Simulation summary

Crystal, Symmetry, System, Method, Result
Ge₃N₈Si₃, "Imm2, orthorhombic", (100)-plane biaxial strain: +2.25%, GGA-PBE, CBM effective mass 0.42 m_0
CdMg2ZnTe4, P-42m, "+2% uniaxial strain along [100], other dimensions held", GGA-PBEsol, strain-induced change in total energy 1.917 meV per atom; uniaxial stress (tension positive) 1.029 GPa